monoclinic HfO₂ (P2₁/c), Nᵢ–Sn_Hf center, charge 0, spin 1/2, about C1 symmetry, nucleus: Hf with 7 O at 2.10 to 2.26 Å and 1 N at 2.25 Å, 2.25 Å from the atom with the most spin by r2SCAN on HSE06 geometries -> net spin on the atom (in its Voronoi cell) 0.003 electrons